DFT results

r²SCAN molecular dynamics run on GaP in F-43m, #216, P primary knock-on atom (PKA), bonded to 4 Ga, 144-atom cell at 0 K, kicked along [0.17 -1 0.01], 48° from pointing at a bonded neighbour, on a line that passes 1.6 Å from the Ga atom 4.2 Å ahead, one trajectory after a recoil of 17.2 eV finished: PKA displacement at t = 4.38 fs = 0.45 angstrom, PKA displacement at t = 5.51 fs = 0.56 angstrom, PKA displacement at t = 7.85 fs = 0.78 angstrom, PKA displacement at t = 11.63 fs = 1.11 angstrom, PKA displacement at t = 17.23 fs = 1.55 angstrom, PKA displacement at t = 26.35 fs = 2.21 angstrom
r²SCAN molecular dynamics run on SiO2, Si primary knock-on atom (PKA), α-quartz structure, bonded to 4 O, 180-atom cell at 0 K, kicked about 3° off [11-20], 56° from pointing at a bonded neighbour, on a line that passes 0.3 Å from the Si atom 4.9 Å ahead, one trajectory after a recoil of 35.7 eV finished: PKA displacement at t = 37.46 fs = 3.65 angstrom, PKA displacement at t = 54.99 fs = 4.09 angstrom, PKA displacement at t = 83.77 fs = 4.15 angstrom, PKA displacement at t = 124.93 fs = 4.00 angstrom, PKA displacement at t = 185.52 fs = 3.46 angstrom, PKA displacement at t = 277.55 fs = 1.50 angstrom
r²SCAN molecular dynamics run on Si2N2O, recoiling Si atom, sinoite structure, axes c < b < a, bonded to 3 N and 1 O, 200-atom cell at 0 K, kicked about 3° off the line of one of its bonds, towards that neighbour, 3° from pointing at a bonded neighbour, 97° from the c axis, on a line that passes 0.1 Å from the O atom 1.6 Å ahead, one trajectory after a recoil of 32.6 eV finished: PKA displacement at t = 415.71 fs = 0.32 angstrom
r²SCAN molecular dynamics run on BN, N primary knock-on atom (PKA), hexagonal BN structure, bonded to 3 B, 192-atom cell at 0 K, at r2SCAN+rVV10's lattice, kicked about 3° off [-1010], 3° from pointing at a bonded neighbour, on a line that passes 0.1 Å from the B atom 1.4 Å ahead, one trajectory after a recoil of 88.7 eV finished: PKA displacement at t = 25.74 fs = 0.83 angstrom, PKA displacement at t = 38.83 fs = 1.45 angstrom, PKA displacement at t = 58.23 fs = 1.52 angstrom, PKA displacement at t = 86.62 fs = 0.87 angstrom, PKA displacement at t = 129.82 fs = 0.31 angstrom, PKA displacement at t = 194.93 fs = 0.36 angstrom